We ran DFT-PBEsol on an unsupported (111) film with a thickness of 1.13 nm, made of Pt [Fm-3m] (thickness: 5 atomic layers, adsorbate: N (ordered, top side only), coverage: 7.5 atoms/nm²) (remark: not checked against measurements; the adsorbed layer is unstable against desorbing as molecules) and found that its [E(slab + n N) − E(slab) − (n/2) E(N₂)]/n without ZPE is 0.50 eV.